Simulation summary

the second intermediate in the aqueous cleavage of the In-O bond of In(OH)2(H2O)-OSi(OH)3 (a cluster model of a silicate of In) by H2O2 (keeping its O-O bond), 3 further explicit waters, etchant at 1 mol/L, a path on which the metal first binds the new group; at this point: with the bond whole and a new group other than water on the metal
functional: B3LYP-D4/C-PCM
In(central)–O(leaving) bond length: 2.152 angstrom